First-principles data

compound  case  method  remark  Al-O distance in the transition state (breaking bond) [Å]  net Bader charge on the adsorbate in the transition state [e]  zero-point correction to the forward barrier [eV]
reaction AlH(dmap)* → AlH* + dmap* on Cu(111)  dmap: 1-dimethylamino-2-propoxide  rev-vdW-DF2  the saddle has no imaginary mode on a rigid slab; DFT didn't follow the whole path  3.63  0.32  -0.08